We ran DFT (r2SCAN) on an In atom (neighbours O at 2.14, 2.16, 2.18, 2.22 and 2.31 Å; nearest metal Ga at 3.11 Å; 2.08 Å from the defect) at an O vacancy (charge +1; the missing O was bonded to 2 In and 1 Zn; nearest metals In at 2.1 Å, In at 2.1 Å, Zn at 2.7 Å, Zn at 3.6 Å and Zn at 3.7 Å) in underdense amorphous InGaZnO4 of density 5.53 g/cm³ (remark: not checked against measurements; a learned potential made the glass; it may ionize in a larger cell; this method's Ga and In couplings were 30 to 70% too small in two measured radicals; the isotropic part lacks core polarization; this form is never the stable one in HSE06) and found that its isotropic ¹¹⁵In hyperfine coupling is 1537 MHz, its principal ¹¹⁵In hyperfine value (smallest in size) is 1497 MHz, its principal ¹¹⁵In hyperfine value (middle in size) is 1500 MHz and its principal ¹¹⁵In hyperfine value (largest in size) is 1612 MHz.